Compound  Symmetry  Case  Method  Calculated min. direct gap [eV]
CClN  Pmmn  external pressure of 1.5 GPa  HSE06+D3  7.442
Al$_{2}$GaP$_{3}$  Cc  -  LDA  1.780